- ordered CdSe0.75Te0.25 (Cm, #8): DFT (PBE) lattice constant a 16.49 Å, lattice constant b 4.467 Å, lattice constant c 7.713 Å, β of the conventional cell 117.9 °
- PdNi3Si4 (P21/m), (010) surface, 5.1 Å film: DFT (PBE) surface energy 1.59 J/m²
- ordered Hf0.5Zr0.5O2(010) surface (Pmmn, #59), film thickness 5.4 Å: MACE-MPA-0 (machine-learned potential) surface energy 1.58 J/m²
- ordered Al0.5In0.5(101) surface (P4/mmm, #123), film thickness 7.7 Å: DFT (PBE) work function 3.91 eV
- delta-WN (P-6m2): WC density of states within about 0.2 eV of the Fermi level 0.492 states/eV per atom, mean Fermi velocity 7.328 10⁵ m/s
- PtSnSe4, freestanding sheet: DFT (PBE) ionization energy 5.51 eV
- Ge3N4 (I-43d, #220), C_N defect, C doping level: 6.25%: RPBE calculated widest gap near the Fermi level 0.894 eV, calculated gap between filled and empty levels 0.894 eV
- La3TiAl2O9 (P-3m1): DFT (PBE) formation energy -3.24 eV per atom
- Mo2Ti2CN(100) surface (I-4m2, #119), film thickness 4.2 Å: DFT (PBEsol) density of states within about 0.2 eV of the Fermi level 0.755 states/eV per atom
- ordered Ga0.375Al0.625N (P3m1, #156), Si_Ga defect (site 1 of 3), Si doping level: 16.7%: DFT (PBE) (remark: doubtful) net spin moment of the cell 0.156 μB, largest spin moment on one atom 0.174 μB
- Zr2HfSe6 (R-3, #148): PET-MAD-S 1.6+D3(BJ) (machine-learned potential) volume 25.2 Å³ per atom
- ZrTiN2 (P4/mmm), (110) surface, 4.4 Å film: BLYP (remark: doubtful: it includes the strain energy of another functional's geometry) surface energy 0.95 J/m²
- antiperovskite SnCa3O, neutral V_Ca defect, 35 atoms/cell: DFT (PBEsol) mean outward shift of the defect site's first shell of neighbours 0.173 Å, largest shift of a host atom 0.181 Å
- ordered GaSe0.625S0.375 (Cm, #8), freestanding sheet, 1 layer thick: PET-OMAD-S (machine-learned potential) (remark: doubtful: it includes the strain energy of another functional's geometry) formation energy -0.58 eV per atom
- GeSn2N4 (R3m): DFT (PBE) formation energy 0.27 eV per atom
- L10 ZnNi(110) surface, film thickness 11.5 Å: DFT (PBE) surface energy 1.62 J/m²